O vacancy with extra NH, near the a-Al2O3/a-InGaZnO4 interface, within non-crystalline Al2O3, 2.0 Å from interface no. 1 by r2SCAN (remark: one site in one model; a lower structure may be missing; not checked against measurements) -> passivation energy relative to N2 and H2 molecular reservoirs (negative = exothermic), EF at midgap of amorphous InGaZnO4 0.59 eV, NH3 passivation energy with H2 as by-product, negative when exothermic, Fermi level mid-gap in amorphous InGaZnO4 1.58 eV